Calculated properties

Ga2SrAs2O7 in R32 by r2SCAN meta-GGA → band-gap shift per unit pressure -5.2 meV/GPa, calculated derivative of the band gap with respect to ln V 0.35 eV, calculated a_V (lowest direct gap) -0.25 eV, bulk modulus of elasticity 66.3 GPa
LaCaON in R3m by r2SCAN meta-GGA → band-gap shift per unit pressure -19.9 meV/GPa, calculated derivative of the band gap with respect to ln V 2.19 eV, calculated a_V (lowest direct gap) 1.86 eV, bulk modulus of elasticity 110 GPa
LuNaCs2F6 in Fm-3m by r2SCAN meta-GGA → band-gap shift per unit pressure 122 meV/GPa, calculated derivative of the band gap with respect to ln V -4.80 eV, calculated a_V (lowest direct gap) -4.80 eV, bulk modulus of elasticity 39.2 GPa
ScI3O9 in R-3 by r²SCAN+rVV10 → band-gap shift per unit pressure -52.7 meV/GPa, calculated derivative of the band gap with respect to ln V 2.13 eV, calculated a_V (lowest direct gap) 1.70 eV, bulk modulus of elasticity 40.4 GPa
ZnS2O6Cl2 in P-3 by r²SCAN+rVV10 → band-gap shift per unit pressure 89.3 meV/GPa, calculated derivative of the band gap with respect to ln V -1.11 eV, bulk modulus of elasticity 12.4 GPa
Sb2O9S2 in P41212 by r2SCAN meta-GGA → band-gap shift per unit pressure -11.6 meV/GPa, calculated derivative of the band gap with respect to ln V 0.20 eV, calculated a_V (lowest direct gap) -0.72 eV, bulk modulus of elasticity 17.0 GPa
BaAuScTe3 in P21/m by r²SCAN+rVV10 → band-gap shift per unit pressure -30.9 meV/GPa, calculated derivative of the band gap with respect to ln V 1.10 eV, calculated a_V (lowest direct gap) -0.21 eV, bulk modulus of elasticity 35.7 GPa
ZnSb2O4 in P42/mbc by r2SCAN meta-GGA → band-gap shift per unit pressure -56.8 meV/GPa, calculated derivative of the band gap with respect to ln V 2.98 eV, calculated a_V (lowest direct gap) 3.43 eV, bulk modulus of elasticity 52.5 GPa